melt-quenched amorphous Zn0.4Al0.31Ga0.29O1.3 by r2SCAN+rVV10 (remark: a learned potential made the glass) -> vibrational specific heat (harmonic, T = 500 K) 0.666 J g⁻¹ K⁻¹, vibrational specific heat (harmonic, T = 600 K) 0.692 J g⁻¹ K⁻¹
melt-quenched amorphous Hf0.62Si0.38OxNy (N/(N+O) = 0.41) by r2SCAN+rVV10 (remark: a learned potential made the glass) -> vibrational specific heat (harmonic, T = 500 K) 0.384 J g⁻¹ K⁻¹, vibrational specific heat (harmonic, T = 600 K) 0.402 J g⁻¹ K⁻¹
amorphous Hf70Al25Si5 oxynitride with 50% N by r2SCAN+rVV10 (remark: a learned potential made the glass) -> vibrational specific heat (harmonic, T = 500 K) 0.349 J g⁻¹ K⁻¹, vibrational specific heat (harmonic, T = 600 K) 0.363 J g⁻¹ K⁻¹
amorphous Al47B34Si19 oxynitride with 5% N by r2SCAN+rVV10 (remark: a learned potential made the glass) -> vibrational specific heat (harmonic, T = 500 K) 1.06 J g⁻¹ K⁻¹, vibrational specific heat (harmonic, T = 600 K) 1.14 J g⁻¹ K⁻¹
melt-quenched amorphous Hf0.74Al0.18La0.08O1.87 by r2SCAN+rVV10 (remark: a learned potential made the glass) -> vibrational specific heat (harmonic, T = 100 K) 0.124 J g⁻¹ K⁻¹, vibrational specific heat (harmonic, T = 150 K) 0.185 J g⁻¹ K⁻¹, vibrational specific heat (harmonic, T = 200 K) 0.235 J g⁻¹ K⁻¹, vibrational specific heat (harmonic, T = 250 K) 0.272 J g⁻¹ K⁻¹, vibrational specific heat (harmonic, T = 300 K) 0.300 J g⁻¹ K⁻¹, vibrational specific heat (harmonic, T = 400 K) 0.336 J g⁻¹ K⁻¹
melt-quenched amorphous Ga19Ge28Se53 by r2SCAN+rVV10 (remark: a learned potential made the glass) -> vibrational specific heat (harmonic, T = 500 K) 0.325 J g⁻¹ K⁻¹, vibrational specific heat (harmonic, T = 600 K) 0.326 J g⁻¹ K⁻¹
amorphous Si55Y36Ca9 oxynitride with 53% N by r2SCAN+rVV10 (remark: a learned potential made the glass) -> vibrational specific heat (harmonic, T = 500 K) 0.688 J g⁻¹ K⁻¹, vibrational specific heat (harmonic, T = 600 K) 0.724 J g⁻¹ K⁻¹
amorphous Zn45In39W16 oxide by r2SCAN+rVV10 (remark: a learned potential made the glass) -> vibrational specific heat (harmonic, T = 500 K) 0.443 J g⁻¹ K⁻¹, vibrational specific heat (harmonic, T = 600 K) 0.456 J g⁻¹ K⁻¹
melt-quenched amorphous Ta0.95Si0.05O2.475 by r2SCAN+rVV10 (remark: a learned potential made the glass) -> vibrational specific heat (harmonic, T = 500 K) 0.355 J g⁻¹ K⁻¹, vibrational specific heat (harmonic, T = 600 K) 0.369 J g⁻¹ K⁻¹
melt-quenched amorphous As39Ge24Se37 by r2SCAN+rVV10 (remark: a learned potential made the glass) -> vibrational specific heat (harmonic, T = 500 K) 0.322 J g⁻¹ K⁻¹, vibrational specific heat (harmonic, T = 600 K) 0.324 J g⁻¹ K⁻¹
melt-quenched amorphous Ge20Sb26Se54 by r2SCAN+rVV10 (remark: a learned potential made the glass) -> vibrational specific heat (harmonic, T = 500 K) 0.276 J g⁻¹ K⁻¹, vibrational specific heat (harmonic, T = 600 K) 0.278 J g⁻¹ K⁻¹
melt-quenched amorphous Si0.56Mg0.44OxNy (N/(N+O) = 0.48) by r2SCAN+rVV10 (remark: a learned potential made the glass) -> vibrational specific heat (harmonic, T = 500 K) 1.01 J g⁻¹ K⁻¹, vibrational specific heat (harmonic, T = 600 K) 1.07 J g⁻¹ K⁻¹
a-Co28Fe60Zr12 by DFT-r2SCAN (remark: a learned potential made the glass) -> vibrational specific heat (harmonic, T = 500 K) 0.398 J g⁻¹ K⁻¹, vibrational specific heat (harmonic, T = 600 K) 0.401 J g⁻¹ K⁻¹
amorphous Ge20S42Te38 by r2SCAN+rVV10 (remark: a learned potential made the glass; the alloy has partly unmixed) -> vibrational specific heat (harmonic, T = 100 K) 0.206 J g⁻¹ K⁻¹, vibrational specific heat (harmonic, T = 150 K) 0.250 J g⁻¹ K⁻¹, vibrational specific heat (harmonic, T = 200 K) 0.275 J g⁻¹ K⁻¹, vibrational specific heat (harmonic, T = 250 K) 0.290 J g⁻¹ K⁻¹, vibrational specific heat (harmonic, T = 300 K) 0.300 J g⁻¹ K⁻¹, vibrational specific heat (harmonic, T = 400 K) 0.311 J g⁻¹ K⁻¹
melt-quenched amorphous Hf0.68Ta0.32O2.16 by r2SCAN+rVV10 (remark: a learned potential made the glass) -> vibrational specific heat (harmonic, T = 500 K) 0.326 J g⁻¹ K⁻¹, vibrational specific heat (harmonic, T = 600 K) 0.338 J g⁻¹ K⁻¹
melt-quenched amorphous Hf0.85Mg0.1La0.05O1.875 by r2SCAN+rVV10 (remark: a learned potential made the glass) -> vibrational specific heat (harmonic, T = 500 K) 0.336 J g⁻¹ K⁻¹, vibrational specific heat (harmonic, T = 600 K) 0.347 J g⁻¹ K⁻¹